SevenNet-l3i5 (machine-learned potential) gives the lead titanium niobium oxide Pb2TiNbO6 (space group P4/mmm, No. 123) a lowest optical phonon frequency at Γ (imaginary shown as negative) of -39.26 cm-1.
PBE gives the potassium lithium gold sulfide KLiAu2S2 (space group Amm2, No. 38) a lowest optical phonon frequency at Γ (imaginary shown as negative) of -177.7 cm-1, a mean high-frequency relative permittivity of 4.854 and a polarization-averaged long-wavelength refractive index of 2.203.
PBE predicts that NaAu2 (space group Fd-3m) has a lowest optical phonon frequency at Γ (imaginary shown as negative) of 55.23 cm-1.
PBE+D3(BJ) predicts that MoS2Se2W (space group P-6m2, No. 187) has a lowest optical phonon frequency at Γ (imaginary shown as negative) of 29.99 cm-1.
MACE-MPA-0 (machine-learned potential) predicts that AsGa3N2PSb (space group Cm, No. 8) has a lowest optical phonon frequency at Γ (imaginary shown as negative) of 47.21 cm-1.
MACE-MPA-0 (machine-learned potential) predicts that the cobalt iridium silicide CoIrSi4 (space group P4/mmm, No. 123) has a lowest optical phonon frequency at Γ (imaginary shown as negative) of 124.8 cm-1.
PET-OMat-S (machine-learned potential) predicts that B2InN5Sc2 (space group R-3m, No. 166) has a lowest optical phonon frequency at Γ (imaginary shown as negative) of -802.8 cm-1.
PET-OMat-S (machine-learned potential) gives NiAuIn (space group P63/mmc) a lowest optical phonon frequency at Γ (imaginary shown as negative) of -40.29 cm-1.
PBEsol predicts that Br6Cs2Se (space group Fm-3m, No. 225) has a lowest optical phonon frequency at Γ (imaginary shown as negative) of 38.60 cm-1, a mean high-frequency relative permittivity of 4.511, a polarization-averaged long-wavelength refractive index of 2.124 and a birefringence n_∥ − n_⊥ relative to the optic axis of 0.000.
r2SCAN predicts that the barium scandium tantalum oxide Ba2ScTaO6 (space group P4/mmm, No. 123) has a lowest optical phonon frequency at Γ (imaginary shown as negative) of -99.96 cm-1, a mean high-frequency relative permittivity of 4.648 and a polarization-averaged long-wavelength refractive index of 2.156.
Stillinger-Weber (force field) predicts that Cd3ZnS3Se (space group R3m) (+1.6% biaxial strain in the (10-10) plane) has a lowest optical phonon frequency at Γ (imaginary shown as negative) of 117.6 cm-1.
PBEsol predicts that ClCsFK (space group P4/mmm, No. 123) has a lowest optical phonon frequency at Γ (imaginary shown as negative) of -108.0 cm-1.
PET-OMat-S (machine-learned potential) predicts that Fe2Co3Au3 intermetallic (space group Pmmm, No. 47) has a lowest optical phonon frequency at Γ (imaginary shown as negative) of 68.21 cm-1.
PBEsol gives TaRuCoAl intermetallic (space group P4mm, No. 99) a lowest optical phonon frequency at Γ (imaginary shown as negative) of 143.1 cm-1.
SevenNet-l3i5 (machine-learned potential) predicts that wurtzite AsIn (space group P63mc, No. 186) ((11-20) in-plane biaxial strain of -2.4%) has a lowest optical phonon frequency at Γ (imaginary shown as negative) of 47.11 cm-1.
PBEsol gives B20 CoSi ((001) in-plane biaxial strain of +0.5%) a lowest optical phonon frequency at Γ (imaginary shown as negative) of 197.3 cm-1.
PBEsol gives the cadmium zinc selenide CdZnSe2 (space group P3m1, No. 156) (pressurized to 6 GPa) a lowest optical phonon frequency at Γ (imaginary shown as negative) of 26.25 cm-1.
SevenNet-l3i5 (machine-learned potential) gives Ge5Si7 (space group P3m1, No. 156) a lowest optical phonon frequency at Γ (imaginary shown as negative) of 48.37 cm-1.
LDA predicts that a two-dimensional crystal of lead selenide PbSe has a lowest optical phonon frequency at Γ (imaginary shown as negative) of 36.41 cm-1.
PBE predicts that the scandium gallium aluminum nitride Sc3GaAlN5 (space group R3m, No. 160) has a lowest optical phonon frequency at Γ (imaginary shown as negative) of 98.18 cm-1, a mean high-frequency relative permittivity of 8.991 and a polarization-averaged long-wavelength refractive index of 2.998.
PW91 gives Pt2CdZn intermetallic (space group P4/mmm, No. 123) a lowest optical phonon frequency at Γ (imaginary shown as negative) of 68.86 cm-1.
PBE predicts that GeSi (space group R-3m, No. 166) has a lowest optical phonon frequency at Γ (imaginary shown as negative) of 84.23 cm-1.
PET-OMat-S (machine-learned potential) gives Cd5S2Se2Te (space group I-4m2, No. 119) (under uniaxial strain of -1.5% in the [001] direction) a lowest optical phonon frequency at Γ (imaginary shown as negative) of 31.39 cm-1.
PBE+D3(BJ) predicts that BiScSeTe2 (space group R3m, No. 160) has a lowest optical phonon frequency at Γ (imaginary shown as negative) of 41.80 cm-1.
PET-OMat-S (machine-learned potential) gives TiNbC2 (space group P-6m2) a lowest optical phonon frequency at Γ (imaginary shown as negative) of 144.2 cm-1.
PET-OMat-S (machine-learned potential) gives CuSScTe (space group Pmm2, No. 25) (under uniaxial strain of -1% in the [001] direction) a lowest optical phonon frequency at Γ (imaginary shown as negative) of 84.50 cm-1.
PET-MAD-S 1.6 (machine-learned potential) gives the yttrium scandium indium nitride YSc2InN4 (space group I4/mmm, No. 139) (under uniaxial strain of +0.75% in the [100] direction) a lowest optical phonon frequency at Γ (imaginary shown as negative) of 154.7 cm-1.
EAM (force field) gives WMo intermetallic (space group Cmmm, No. 65) (+1.6% [001] uniaxial strain, lateral dimensions fixed) a lowest optical phonon frequency at Γ (imaginary shown as negative) of 142.6 cm-1.
PET-OMat-S (machine-learned potential) predicts that CdZnSSe (space group P3m1) (-2.4% uniaxial strain along [0001], other dimensions held) has a lowest optical phonon frequency at Γ (imaginary shown as negative) of 44.43 cm-1.
PBEsol predicts that the niobium phosphide NbP (space group I41md, No. 109) ((001) in-plane biaxial strain of +1.5%) has a lowest optical phonon frequency at Γ (imaginary shown as negative) of 178.6 cm-1.
vdW-DF2 predicts that wurtzite GaN (space group P63mc, No. 186) ((0001) in-plane biaxial strain of +1.5%) has a lowest optical phonon frequency at Γ (imaginary shown as negative) of 128.1 cm-1.
PBE predicts that Br2Cs3I (space group P-6m2, No. 187) has a lowest optical phonon frequency at Γ (imaginary shown as negative) of 26.62 cm-1.